PdPtZn in Cm | DFT-r2SCAN | states at Fermi level with spin-orbit coupling 0.49 per eV per atom
ordered RhIn0.5Ga0.5 in P4/mmm | DFT-r2SCAN | mean Bader basin volume (Rh) 17.2 Å³ | mean Bader basin volume (In) 13.7 Å³ | mean Bader basin volume (Ga) 12.2 Å³
AmBiO7Ru2 in Imma | DFT-r2SCAN | site moments (Am) 5.22 μB
As4Hf2Ni3PdTi in Pm | DFT-r2SCAN | electrons per atom (filled shells, Hf 5d) 3.2 | band centre from the Fermi level (filled shells, Hf 5d) -3.36 eV | electrons per atom (filled shells, Ti 3d) 2.9 | band centre from the Fermi level (filled shells, Ti 3d) -2.39 eV | electrons per atom (filled shells, Ni 3d) 8.9 | band centre from the Fermi level (filled shells, Ni 3d) -2.35 eV
Ag2In in Cmcm | DFT-r2SCAN | width of hyperbolic range 0.00 eV | mean interband ε2 from 800 to 2500 nm 21
Sc4Ni3Al16 in P4/mmm | DFT-r2SCAN | bulk modulus 105 GPa
BiPt4Te8 in R-3m | r2SCAN+rVV10 | states at the Fermi level 0.36 per eV per atom
PtSbSn6 in C2/m | DFT-r2SCAN | states at Fermi level with spin-orbit coupling 0.40 per eV per atom